We ran r2SCAN+D4 on ordered Mg₀.₂₅Hg₀.₇₅Te (space group P4̄3m, #215) and found that its theoretical band gap is 0.38 eV.
When NbTiHf₂N (space group P4/mmm, #123) is calculated with HSE06, the theoretical band gap is 0.00 eV.
As measured, InCuS2 (I-42d) has a band gap of 1.5 eV (chalcopyrite, 298 K). When chalcopyrite InCuS₂ (space group I4̄2d, #122) is calculated with LAK, the theoretical band gap is 0.72 eV.
When MgScNO (space group P4/mmm) (-2.4% uniaxial strain along [001]) is calculated with TASK, the theoretical band gap is 1.78 eV.
When unstrained MgSe (zinc blende, F-43m) is measured, the band gap is 4.05 eV (300 K). We ran HSE06 on rock-salt MgSe (space group Fm3̄m, #225) (-4.5% uniaxial strain along [111]) and found that its theoretical band gap is 2.30 eV.
We ran WC on Ni₄Pt (space group I4/m, #87) (-4.5% uniaxial strain along [110]) and found that its theoretical band gap is 0.00 eV.
We ran LAK on D022 VNi3 (space group I4/mmm) (+0.8% uniaxial strain along [001]) and found that its theoretical band gap is 0.00 eV.
When Co₂HfSi₂ (space group I4/mmm, #139) is calculated with HSE12s+SOC, the theoretical band gap is 0.00 eV.
When Ti2Pt2NiCuAl2 (space group P-4m2) (-1% uniaxial strain along [001]) is calculated with HSEsol, the theoretical band gap is 0.00 eV.
We ran HSE06 on Cd₃HgS₃Se (space group R3m, #160) and found that its theoretical band gap is 1.18 eV.
We ran HSEsol on Ga₂CS (space group I4̄2d, #122) (-2.4% biaxial strain in the (100) plane) and found that its theoretical band gap is 2.24 eV.
When Ti₄CN₃ (space group I4/mmm, #139) is calculated with HSE06, the theoretical band gap is 0.00 eV.
We ran optB88-vdW on MgBaAsH (space group P3m1, #156) and found that its theoretical band gap is 1.88 eV.
When HgTi₂Cl₄ (space group C2/m, #12) (at 0.5 GPa) is calculated with rVV10, the theoretical band gap is 0.22 eV.
We ran HSE06 on YFrSe₂ (space group R3̄m, #166) (-1.6% uniaxial strain along [11-20]) and found that its theoretical band gap is 2.57 eV.
When SnAuSb₂ (space group Cmmm, #65) (at 1 GPa) is calculated with HSE06, the theoretical band gap is 0.00 eV.